Calculated properties

With DFT-r2SCAN, we obtain for an O atom (bonded to 2 In, 1 Ga and 1 Zn; to 3 In and 1 Ga without the defect; 2.83 Å from the defect) at an O vacancy holding one H (charge -1; as H on metal; the missing O was bonded to 2 In and 1 Zn; nearest metals In at 1.9 Å, Zn at 2.2 Å, In at 2.2 Å, Ga at 3.3 Å and Ga at 3.6 Å) in InGaZnO4 in the amorphous state (remark: such values missed their lab check; a learned potential made the glass; it may ionize in a larger cell; metals trap two of the electrons, and in HSE06 such forms are almost never as stable as charge +1; includes a lasting rearrangement of the glass) a ¹⁷O quadrupolar coupling constant C_Q of 3.55 MHz and an EFG asymmetry parameter η of 0.24.
Calculations on an O atom (bonded to 3 Ga at 1.86 to 1.96 Å) in Ga2O3 in the amorphous state (defect-free, melt-quenched sample 2) with r2SCAN with semicore states (remark: such values missed their lab check; a learned potential made the glass) yield a ¹⁷O quadrupolar coupling constant C_Q of 5.21 MHz.